Q: What does HSE06 give for the (001) facet of low cristobalite (SiO₂) (7.0 Å thick)?
A: The electron affinity is 4.09 eV.
In experiments on SiO2 (phase not stated), the electron affinity is 0.9 eV.

Q: What does PBE give for the (010) facet of YTlBr₄ (Cmmm) (5.2 Å thick)?
A: The electron affinity is 3.10 eV.